Calculated properties

hexagonal Mo$_2$Te$_3$Se [P$\bar{6}$m2] by r²SCAN+rVV10 (remark: without LO-TO splitting) => highest Γ-point phonon frequency 334 cm^-1
monoclinic HgMgSe$_2$ [Cm], holes by r²SCAN with spin–orbit coupling (remark: The undoped crystal's own electrons and holes change the coefficient by 10 μV/K or more up to 10¹⁸ per cm³ at 900 K, and the second set's often at heavier doping and lower temperature too. Those values hang on the gap, and on giving electrons and holes the same relaxation time. r2SCAN usually makes a gap too narrow. HSE06 gives these bands a gap of 1.43 eV) => maximum PF/τ at 300 K 7.5 ×10¹⁰ W/(m K² s), maximum PF/τ at 600 K 22 ×10¹⁰ W/(m K² s), maximum PF/τ at 900 K 38 ×10¹⁰ W/(m K² s)
double perovskite RuLa$_2$NaO$_6$ by DFT-r2SCAN => first moment of the normalized sodium partial phonon density of states 258 cm^-1, first moment of the normalized lanthanum partial phonon density of states 123 cm^-1, first moment of the normalized ruthenium partial phonon density of states 262 cm^-1, first moment of the normalized oxygen partial phonon density of states 391 cm^-1
3R-ScAgO$_2$, holes by r²SCAN with spin–orbit coupling => thermoelectric power at 900 K and a carrier density of 1e+18 cm⁻³ 830 μV K⁻¹, thermoelectric power at 900 K and a carrier density of 1e+19 cm⁻³ 632 μV K⁻¹, thermoelectric power at 900 K and a carrier density of 1e+20 cm⁻³ 434 μV K⁻¹, thermoelectric power at 900 K and a carrier density of 1e+21 cm⁻³ 240 μV K⁻¹
monoclinic Na$_2$SrMgP$_2$O$_8$ [C2/c], electrons in the conduction band by HSE06 with spin–orbit coupling => thermoelectric power at 900 K and a carrier density of 1e+18 cm⁻³ -539 μV K⁻¹, thermoelectric power at 900 K and a carrier density of 1e+19 cm⁻³ -343 μV K⁻¹, thermoelectric power at 900 K and a carrier density of 1e+20 cm⁻³ -160 μV K⁻¹
Tl2Au2P2Se6 [C2/m] by HSE06 with spin–orbit coupling => σ/τ at zero doping and T = 900 K 0.00066 ×10¹⁸ per Ω m s
orthorhombic MoInO$_4$ [Cmmm], 300 K by r²SCAN+U => lattice thermal conductivity κ$_L$ in the a direction 14 W/m-K, lattice thermal conductivity along the b axis 9.4 W/m-K, lattice thermal conductivity along the c axis 28 W/m-K
triclinic C$_{26}$H$_{32}$N$_4$O$_8$Zn [P$\bar{1}$], holes by HSE06 with spin–orbit coupling (remark: The holes are so heavy that they may hop rather than move in bands, which the calculation assumes) => thermoelectric power at 300 K and a carrier density of 1e+18 cm⁻³ 696 μV K⁻¹, thermoelectric power at 300 K and a carrier density of 1e+19 cm⁻³ 498 μV K⁻¹, thermoelectric power at 300 K and a carrier density of 1e+20 cm⁻³ 297 μV K⁻¹, thermoelectric power at 300 K and a carrier density of 1e+21 cm⁻³ 71 μV K⁻¹